{"compound": "K₂ReI₃Cl₃", "space_group": "Fmm2", "method": "DFT-r2SCAN", "remark": "doubtful: it includes the strain energy of another functional's geometry", "energy of mixing from K2ReI6 and K2ReCl6 in the Fm-3m structure [meV/atom]": 23.27}
{"compound": "K2ReI4Cl2", "space_group": "I4/mmm", "method": "DFT-HSE06", "remark": "doubtful: it includes the strain energy of another functional's geometry", "energy of mixing from K2ReI6 and K2ReCl6 in the Fm-3m structure [meV/atom]": 7.968}